DFT results

At the PBEsol + Landauer transport level, the Ta-terminated rock-salt TaN(111) / hcp Ru(0001) junction (written bottom/top, 3:4 surface unit cells matched, mismatch strain up to 0.2%, each crystal twisted by 30° from the previous one (close-packed rows)) (remark: the same calculation in r2SCAN missed its lab check on sharp joins of pure metals; an idealized interface) shows an area-specific resistance of 0.871 fΩ m², a mode-averaged reflection probability of electrons injected from the bottom TaN electrode of 59.5 %, a 1 − T̄ for electrons incident from the upper Ru (T̄ = mean transmission probability) of 59.0 % and a Landauer G/A of 0.6807 ×10¹⁵ S/m².
At the r²SCAN + Landauer transport level, the Σ29 (423)[11-2] symmetric tilt grain boundary in CsCl-type RuAl (remark: this method missed its lab check on pure metals' clean boundaries) shows an area-specific resistance of 1.07 fΩ m², an average electron reflection coefficient of 59.7 % and a Landauer G/A of 0.5561 ×10¹⁵ S/m².
According to PBEsol + Landauer transport, the Σ43 (335)[1-10] symmetric tilt grain boundary in CsCl-type NiAl (remark: the same calculation in r2SCAN missed its lab check on pure metals' clean boundaries; a lower structure may exist; may depend on the cell's size) has an area-specific resistance of 0.484 fΩ m², an average electron reflection coefficient of 34.0 % and a Landauer G/A of 0.7016 ×10¹⁵ S/m².
According to PBEsol + Landauer transport, the (42-61) twin GB in MoP (WC prototype) (remark: the same calculation in r2SCAN missed its lab check on pure metals' clean boundaries) has an area-specific resistance of 2.66 fΩ m², an average electron reflection coefficient of 62.5 % and a Landauer G/A of 0.2347 ×10¹⁵ S/m².
According to r²SCAN + Landauer transport, the Σ57 (445)[1-10] symmetric tilt grain boundary in CsCl-type IrAl (remark: this method missed its lab check on pure metals' clean boundaries; may not be converged) has an area-specific resistance of 8.09 fΩ m², an average electron reflection coefficient of 71.5 % and a Landauer G/A of 0.08835 ×10¹⁵ S/m².
According to LAK + Landauer transport, the fcc Cu(111) / C54 TiSi2(001) junction (listed from the bottom up, matched at 13:4 surface cells, strained by up to 2.4%, each crystal's close-packed rows turned from the last one's by 15°, with a the shortest axis and c the longest) (remark: the same calculation in r2SCAN missed its lab check on sharp joins of pure metals; an idealized interface) has an area-specific resistance of 1.88 fΩ m², a mean electron reflection probability for incidence from the lower Cu of 72.2 %, a mean interface reflection probability for electrons from the upper TiSi2 of 43.9 % and a Landauer G/A of 0.3089 ×10¹⁵ S/m².
At the LAK + Landauer transport level, fcc-Al(111)/O/fcc-Al(111) with an interfacial O areal density of 3.2 nm⁻² (lower layer first, close-packed directions parallel, aligned electrodes) (remark: the same calculation in r2SCAN missed its lab check on sharp joins of pure metals; an idealized interface) shows an area-specific resistance of 0.252 fΩ m², an average electron reflection coefficient of 25.7 % and a Landauer G/A of 1.021 ×10¹⁵ S/m².
At the r²SCAN + Landauer transport level, the Σ7 (321)[-111] symmetric tilt grain boundary in fcc Ag (remark: this method missed its lab check) shows an area-specific resistance of 0.172 fΩ m², an average electron reflection coefficient of 13.2 % and a Landauer G/A of 0.7679 ×10¹⁵ S/m².
At the PBEsol + Landauer transport level, the Σ41 (910)[001] symmetric tilt grain boundary in bcc Ta (remark: the same calculation in r2SCAN missed its lab check; a lower structure may exist) shows an area-specific resistance of 0.369 fΩ m², an average electron reflection coefficient of 40.2 % and a Landauer G/A of 1.088 ×10¹⁵ S/m².
At the r²SCAN + Landauer transport level, the Σ17 (223)[1-10] symmetric tilt grain boundary in rock-salt ZrN (remark: this method missed its lab check on pure metals' clean boundaries; may not be converged) shows an area-specific resistance of 2.96 fΩ m², an average electron reflection coefficient of 77.4 % and a Landauer G/A of 0.2616 ×10¹⁵ S/m².
According to PBEsol + Landauer transport, the Σ57 (445)[1-10] symmetric tilt grain boundary in fcc Cu (remark: the same calculation in r2SCAN missed its lab check; a lower structure may exist) has an area-specific resistance of 0.104 fΩ m², an average electron reflection coefficient of 10.4 % and a Landauer G/A of 0.9985 ×10¹⁵ S/m².
According to r²SCAN + Landauer transport, Cu substituting for Al at the asymmetric 31° grain boundary (-5 -3 4)/(-3 2 1) in θ-CuAl2 (most favorable arrangement found at an antisite density of 1.81 nm⁻²) (remark: this method missed its lab check on pure metals' clean boundaries) has an area-specific resistance of 1.05 fΩ m², a mean reflection coefficient for electrons arriving from the (-5 -3 4) grain of 50.5 %, a mean reflection coefficient for electrons arriving from the (-3 2 1) grain of 49.0 % and a Landauer G/A of 0.4757 ×10¹⁵ S/m².
At the PBEsol + Landauer transport level, the (11-22) symmetric tilt grain boundary about the [1-100] axis in hcp Zr (remark: the same calculation in r2SCAN missed its lab check; a lower structure may exist) shows an area-specific resistance of 3.08 fΩ m², an average electron reflection coefficient of 62.9 % and a Landauer G/A of 0.2042 ×10¹⁵ S/m².
At the r²SCAN + Landauer transport level, the CsCl-type NiAl(110) / CsCl-type IrAl(110) junction (bottom layer first, strain at most 2.3%, close-packed rows parallel) (remark: this method missed its lab check on sharp joins of pure metals; an idealized interface) shows an area-specific resistance of 4.22 fΩ m², a mode-averaged reflection probability of electrons injected from the bottom NiAl electrode of 84.0 %, a mean interface reflection probability for electrons from the upper IrAl of 51.9 % and a Landauer G/A of 0.1610 ×10¹⁵ S/m².
At the LAK + Landauer transport level, the Mo-terminated A15 Mo3Si(001) / 4 atomic planes of hcp Ru(0001) / Mo-terminated A15 Mo3Si(001) junction (listed from the bottom up, matched at 4:15:4 surface cells, strained by up to 1.4%, each crystal's close-packed rows turned from the last one's by 14° then 14°) (remark: the same calculation in r2SCAN missed its lab check on sharp joins of pure metals; an idealized interface) shows an area-specific resistance of 2.37 fΩ m², an average electron reflection coefficient of 66.0 % and a Landauer G/A of 0.2779 ×10¹⁵ S/m².
At the PBEsol + Landauer transport level, the bcc W(110) / Rh2Si-terminated MnP-type RhSi(101) junction (written bottom/top, 11:3 surface unit cells matched, mismatch strain up to 2.2%, each crystal twisted by 4° from the previous one (close-packed rows)) (remark: the same calculation in r2SCAN missed its lab check on sharp joins of pure metals; an idealized interface) shows an area-specific resistance of 5.46 fΩ m², a mean electron reflection probability for incidence from the lower W of 86.8 %, a mean interface reflection probability for electrons from the upper RhSi of 41.8 % and a Landauer G/A of 0.1178 ×10¹⁵ S/m².